First-principles data

r²SCAN predicts that tetragonal Lu3LaS4 (I4/mmm) has a modulus of rigidity (G) of 45 GPa and a modulus of elasticity in tension of 118 GPa.
r²SCAN+rVV10 gives La2SnTe3 (P21/m) a magnetization M of 0.00 Bohr magnetons per atom.
GGA-PBE predicts that rhombohedral ErB3O6 (R3) has a bulk modulus B_0 of 164 GPa.
r²SCAN predicts that monoclinic AuICl (C2/c) has a magnetization M of 0.00 Bohr magnetons per atom.
HSE06 gives orthorhombic tin(II) bromide iodide (Pnma) a calculated bandgap energy of 2.86 eV.
r²SCAN predicts that La2ZnTiO6 (R-3) has a magnetization M of 0.00 Bohr magnetons per atom.
r²SCAN predicts that trigonal sodium hydrosulfide (P3112) has a bulk modulus B_0 of 19 GPa.
a learned potential, on a structure that the potential relaxed and DFT didn't gives monoclinic Ga2Y5LaO11 (Cm) a volume after relaxation with a machine-learning interatomic potential instead of DFT of 14.30 A^3/atom, a MLIP formation energy (MLIP-relaxed structure, no DFT relaxation) of -3.459 eV per atom and a MLIP energy above competing phases (MLIP-relaxed structure, no DFT relaxation) of 94 meV atom⁻¹.
r²SCAN+rVV10 predicts that Ti2AsTe2 (R-3m) has a magnetization M of 0.00 Bohr magnetons per atom.
r²SCAN gives trigonal PtCo2TlO6 (P312) a magnetization M of 0.00 Bohr magnetons per atom.
r²SCAN+rVV10 predicts that hexagonal LuCsSe2 (P63/mmc) has a formation energy per atom of -1.97 eV per atom.
r²SCAN predicts that orthorhombic MnLi2O2 (I212121) has an energetic preference for ferromagnetism over the lowest-lying alternative ordering of -277 meV per magnetic atom.
r²SCAN gives tetragonal Sn2AuLi2 (I41/amd) a crystallographic density D_x of 6.96 g/cm3, a decomposition energy (negative if stable) of 182 meV atom⁻¹, a cohesion energy of 2.91 eV per atom and a DOS(E_F) of 0.34 per eV per atom.
r²SCAN predicts that Li2BaSnS4 (I-42m) has a decomposition energy (negative if stable) of -38 meV atom⁻¹.
r²SCAN+rVV10 gives tetragonal USbN (I4/mmm) a crystallographic density D_x of 9.76 g/cm3, a decomposition energy (negative if stable) of 80 meV atom⁻¹, a cohesion energy of 5.70 eV per atom and a DOS(E_F) of 0.23 per eV per atom.
r²SCAN predicts that rhombohedral Eu4N3Cl (R-3m) has a crystallographic density D_x of 7.68 g/cm3, a cohesion energy of 4.54 eV per atom and a DOS(E_F) of 1.55 per eV per atom.
GGA-PBE gives orthorhombic MnYGe (Pnma) a magnetization M of 0.00 Bohr magnetons per atom.
GGA-PBE gives hexagonal AlHfPt2 (P63/mmc) an average volume per atom of 17.3 A^3/atom.
r²SCAN+rVV10 gives orthorhombic Mn2SbN3 (Cmc21) an average volume per atom of 13.4 A^3/atom.
GGA-PBE predicts that tetragonal cesium iodide (I4/mmm) has a formation energy per atom of -1.52 eV per atom. In the lab, CsI (Pm-3m) shows a formation enthalpy of -348 kJ/mol (298 K).
HSEsol predicts that orthorhombic CuSiB6 (Cmce) has a magnetization M of 0.00 Bohr magnetons per atom.
r²SCAN+U predicts that tetragonal lithium cobalt silicate (I-4) has a crystallographic density D_x of 3.33 g/cm3.
GGA-PBE gives triclinic SiAs2O4F2 (P-1) a crystallographic density D_x of 2.80 g/cm3, a decomposition energy (negative if stable) of 21 meV atom⁻¹ and a cohesion energy of 4.80 eV per atom.
r²SCAN+U gives monoclinic NiSO4·H2O (C2/c) a magnetization M of 0.00 Bohr magnetons per atom.
the RPA on formation and cohesion (on PBEsol's orbitals) predicts that monoclinic Ti4N5 (C2/m) (remark: from hcp Ti) has an energy of formation from the elements within the RPA of -1.50 eV per atom.
r²SCAN+rVV10 predicts that orthorhombic ZnCs2BrF3 (Pnma) has a crystallographic density D_x of 4.42 g/cm3, a decomposition energy (negative if stable) of 75 meV atom⁻¹ and a cohesion energy of 3.60 eV per atom.
r²SCAN predicts that Yb2OsRh3B4 (C2) (no spin) has a calculated bandgap energy of 0.00 eV.
optB86b-vdW predicts that hexagonal TiYGe3 (P63/mmc) has a magnetization M of 0.00 Bohr magnetons per atom.
r²SCAN gives Li2Pt2Al3Sn (R3m) an average volume per atom of 14.9 A^3/atom.
r²SCAN gives cubic GaRu2Pa (Fm-3m) a magnetization M of 0.00 Bohr magnetons per atom.
r²SCAN+U+rVV10 gives rhombohedral MnCuRb2Cl6 (R-3m) an average volume per atom of 23.7 A^3/atom.
r²SCAN+rVV10 predicts that monoclinic GeC4F2 (C2/m) (nonmagnetic calculation) has an average volume per atom of 14.5 A^3/atom.